Computed values

According to hybrid DFT (HSE06), orthorhombic ordered Ga0.5Al0.5Sb in Pmn2_1 has a calculated bandgap energy of 1.08 eV.

At the GW (G₀W₀@r2SCAN) level, BaSrAgBi in F-43m (+1.5% biaxial strain in the (111) plane) shows a calculated bandgap energy of 0.42 eV.

At the HISS level, orthorhombic BaGa2Te4 in Cccm shows a calculated bandgap energy of 1.60 eV.

At the HSE06+D3(BJ) level, monoclinic ordered W0.75Mo0.25SO in Pm (under uniaxial strain of -2% in the [100] direction) shows a calculated bandgap energy of 1.41 eV.

According to r2SCAN+D3(BJ), Mg2Hg4SeS5 in Cm has a calculated bandgap energy of 1.04 eV.

According to hybrid DFT (HSE06), trigonal K2ZnSnBi2 in P3m1 has a calculated bandgap energy of 0.00 eV.

According to DD-RSH-CAM, monoclinic In2AlP2As in Cm (P = 2 GPa) has a calculated bandgap energy of 1.84 eV.

According to DFT (LDA), CsCl-type CoSi in Pm-3m (ε = +1% along [001], all other strain components zero) has a calculated bandgap energy of 0.00 eV.

According to GFN1-xTB (tight binding), tetragonal Si5C in I-4m2 (under biaxial strain of +2.25% in the (001) plane, other dimensions fixed) has a calculated bandgap energy of 0.00 eV.

According to hybrid DFT (HSE06), cubic Rb2NiF6 in Fm-3m (constrained to the Cs2NiF6 lattice) has a calculated bandgap energy of 4.46 eV.

At the DFT (r2SCAN) level, tetragonal Mg2YSi2 in P4/mmm ((001) in-plane biaxial strain of -1.6%) shows a calculated bandgap energy of 0.00 eV.

According to DFT (r2SCAN), cubic PdCu4Sn in F-43m has a calculated bandgap energy of 0.00 eV.

According to hybrid DFT (HSE06), W4TiC5 in P-6m2 has a calculated bandgap energy of 0.00 eV.

At the DFT (PBEsol) level, orthorhombic Pb7ZnTe8 in Pmmm shows a calculated bandgap energy of 0.17 eV.

At the DFT (r2SCAN) level, ScTiP in P4/nmm shows a calculated bandgap energy of 0.00 eV.

According to GW (G₀W₀@PBEsol), orthorhombic YAgSSe in Cmm2 has a calculated bandgap energy of 1.70 eV.